Computed values

Ag2HgSnSe4 in Pmn21 by r2SCAN+rVV10 => elongation of the Wulff shape 1.4, equilibrium crystal shape (ECS) flatness 1.27, average surface energy of the equilibrium crystal shape 0.329 J/m², nanoparticle formation energy (size 5 nm) -0.186 eV atom⁻¹, sphericity (Wulff construction) 0.87
Cu2GeTe2S in #9, (13-3) facet by r2SCAN+rVV10 => surface energy γ 0.47 J/m²